clean Si(111)-2×2 with adatoms, reaction SnH4(g) → SnH3* + H* (dissociative adsorption; SnH3 goes to the Si adatom and H to the Si rest atom) at an adatom and the nearest rest atom (bare Si and bare Si), 1.54 nm² cell by HSE06-D3(BJ)//r²SCAN+rVV10 (remark: r2SCAN+rVV10 missed its lab check on barriers; a barrierless path may exist; a lower path may exist; other bonds change too; the product isn't quite the equation's) -> reverse barrier 1.09 eV
bare Ru(0001) slab, reaction [C4H6O]H* + RuO4 → [C4H6O]ORuO2(OH)* at a full inhibitor layer of butanal (bound by butanal → C4H7O* + ½ H2; 3.8 per nm²), in-plane cell area 1.57 nm² by rev-vdW-DF2//r²SCAN+rVV10 (remark: not checked against measurements; its electronic state is in doubt) -> transition-state energy (relative to the separated reactants) -0.36 eV
A-lanthana, point defect Ge_La, charge -1, atom: O with 3 La at 2.30 to 2.34 Å, 3.2 Å from the defect by r²SCAN -> Bader charge of O (ground state) -1.34 e, change in the Bader charge of O (from the perfect crystal) 0.03 e
NiBe (Pm-3m) by r²SCAN (remark: not checked against measurements; the lattice has imaginary phonons at 295 K in one or more functionals) -> product ρλ of resistivity and mean free path (constant mean free path) 7.65 ×10⁻¹⁶ Ω m²
the gas-phase ligand exchange MoOCl4 + BH3 → MoH(O)Cl3 + BH2Cl by r²SCAN-D4//ωB97X-D3(BJ) (remark: not checked against measurements) -> reaction enthalpy at 298 K -34.9 kJ/mol
wurtzite ZnO(0001), hydroxylated at 5.6 bridging OH per nm², with Br substituted for 0.9 OH per nm², 1.08 nm² slab cell by HSE06//r²SCAN+rVV10 (remark: a rebuilt layer, which a real surface needn't reach; the polar slab has an unscreened field) -> shift of the vacuum level from the unmodified surface (against the potential deep in the slab) 0.86 eV
gaseous RuO2H⁻, singlet, anion of: hydridodioxoruthenium by ωB97X-D3(BJ) -> Ru-O distance (center to ligand) 1.677 Å, Ru-H distance 1.625 Å, H-Ru-O angle 109 degrees, O-Ru-O angle 142 degrees
amorphous HfO2 film surface with an areal OH density of 6.7/nm², tetrakis(dimethylamido)hafnium adsorbed, in-plane cell area 1.19 nm² by transition-state theory on rev-vdW-DF2//r²SCAN+rVV10 (remark: not checked against measurements; includes a rearrangement of the surface; one patch of a glass that a learned potential made) -> Arrhenius activation energy of molecular desorption (250 °C) 1.59 eV, log10 of the rate constant of molecular desorption in s⁻¹ (150 °C) 4.6, log10 of the rate constant of molecular desorption in s⁻¹ (250 °C) 8.3, log10 of the rate constant of molecular desorption in s⁻¹ (350 °C) 10.7, log10 of the rate constant of molecular desorption in s⁻¹ (450 °C) 12.5
gas-phase dissociative ionization e⁻ + GaMe2(AsH3) → GaMe(AsH3)⁺ + CH3 + 2 e⁻ by CCSD(T)//ωB97X-D3(BJ) (remark: not checked against measurements) -> thermochemical threshold energy at 0 K 8.61 eV
polar dissociation of an isolated InF(NH2)2 molecule to In(NH2)2⁺ and F⁻ by electron impact by PBE0-D3(BJ)//ωB97X-D3(BJ) (remark: not checked against measurements) -> thermochemical threshold energy at 0 K 8.16 eV
substitutional Ti at a site 2.2 Å below the Ir(111) surface by rev-vdW-DF2 -> height of Ti above the clean surface's top atoms -2.11 Å, displacement of Ti from the lattice site 0.07 Å, distance from Ti to the nearest Ir 2.62 Å, Bader charge of Ti 1.47 e, largest displacement of a host atom 0.04 Å
I/W(110) adlayer system with atomic I, slab cell with a surface area of 1.14 nm² by rev-vdW-DF2 -> work function (3.5 per nm²) 4.10 eV, mean Bader charge per adsorbate (3.5 per nm²) -0.38 e, work function (4.4 per nm²) 4.06 eV, mean Bader charge per adsorbate (4.4 per nm²) -0.37 e, work function (5.3 per nm²) 4.03 eV, mean Bader charge per adsorbate (5.3 per nm²) -0.37 e
hydroxylated α-cristobalite SiO2(101) surface with a single-silanol density of 4.9 OH/nm², etch step (*O)SiF3 + H2O(g) → *OH + SiF3(OH)(g) (H2O breaking the last Si-O back bond; once the site has reacted with 2 HF), 1.63 nm² slab cell by r²SCAN+rVV10 -> zero-point correction to the activation barrier (from the adsorbed state) -0.13 eV, zero-point correction to the transition-state energy (relative to the separated reactants) 0.00 eV, zero-point correction to the adsorption energy before reaction 0.12 eV, zero-point correction to the reaction energy (from the separated reactants to the separated products) 0.05 eV
unmodified (-111) face of monoclinic-phase HfO2, reaction Hf* + 4 CH3OH(g) → Hf vacancy holding 4 H + Hf(OCH3)4(g) at a top Hf atom (originally bonded to 6 O), 1.31 nm² slab cell by RPBE//r²SCAN+rVV10 (remark: r2SCAN+rVV10 missed its lab check on which materials etch) -> overall reaction energy per atom removed -0.64 eV
interstitial N inside the layer in free-standing monolayer ZrNCl (β) by rev-vdW-DF2 (remark: not checked against measurements) -> formation energy when neutral (from N2 gas) 3.39 eV
hydroxylated α-Al2O3(0001) (15.3 bridging OH/nm²), adsorbed product of the step (O)2AlMe* + H2O → (O)2Al(OH)* + CH4 (earlier: AlMe3 monomer binds at O-H and loses Me as CH4, then the grafted group loses Me as CH4 to another O-H), adsorption density 0.73 nm⁻² by r²SCAN on r²SCAN+rVV10 geometries (remark: the product may have lower forms) -> shift of the vacuum level by the adsorbate (relative to the adsorbate-free surface) 0.42 eV